First-principles data

Mg2SSe (R3m), (11-20) slab, 6.1 Å thick film / HSE06@PBE / conduction band minimum below the vacuum level 2.83 eV
Ti3HfCN3 (R3m), neutral Ti-on-Hf antisite, 32-atom cell / PBE / mean radial shift ⟨Δr⟩ of the defect's first neighbours (negative if inward) -0.030 Å / maximum atomic displacement in the host lattice 0.037 Å
Al3PAs2 (P3m1), (11-20) slab, 6.0 Å thick film / PBE / surface energy per unit area 0.80 J/m2
HfTaNb2N4 (P3m1), (11-20) surface, 7.5 Å film / PBEsol (remark: doubtful: it includes the strain energy of another functional's geometry) / surface energy per unit area 2.97 J/m2
In5P4Sb (R3m) / PBEsol (remark: doubtful: the cell is unstable against strain in DFT) / c11 71.51 GPa / c12 71.75 GPa / c13 34.23 GPa / c33 112.4 GPa / c44 24.04 GPa
intermetallic Mg2Hg (Pnma), (100) slab, 6.1 Å thick film / MACE-MPA-0 (machine-learned potential) / surface energy per unit area 0.59 J/m2
Ti2N2O (Cmc21), (010) surface, 9.0 Å film / WC / VBM depth below vacuum 4.49 eV
Al5InP6 (Cm) / r²SCAN (remark: doubtful) / CBM effective mass 0.33 mₑ